Task: estimate the DFT-PBEsol result for orthorhombic Zr2CoNiGe2 in No. 26 (1/1 superlattice).
Answer: speed of sound (shear waves, polycrystal) 3.324 km s⁻¹ and Debye characteristic temperature from elastic data 445.6 K

Q: What does DFT-PBEsol give for rhombohedral Zn2Cd2SeTe3 in No. 160 (2/2 superlattice)?
A: The speed of sound (shear waves, polycrystal) is 1.770 km s⁻¹ and the Debye characteristic temperature from elastic data is 191.3 K.